InAl3P4 (space group P-43m), Sn on P's site, an ordered alloy by HSE06 (remark: not checked against measurements) => zero phonon line (electron capture at charge 0) 1.34 eV, relaxation energy (electron capture at charge 0) 0.34 eV, mean phonon energy (electron capture at charge 0) 29 meV, lower bound on the Huang Rhys factor (electron capture at charge 0) 11.5, classical barrier to nonradiative capture (electron capture at charge 0) 0.74 eV, emission peak if radiative (electron capture at charge 0) 1.00 eV